DFT results

When Sr3CaSi8 [C222, #21] is calculated with SCAN (remark: doubtful: it includes the strain energy of another functional's geometry), the energy of mixing from SrSi2 and CaSi2 in the I41/amd structure is 5.030 meV/atom. When SrCaSi4 [P2/c] is calculated with SCAN (remark: doubtful: it includes the strain energy of another functional's geometry), the energy of mixing from SrSi2 and CaSi2 in the I41/amd structure is 7.156 meV/atom.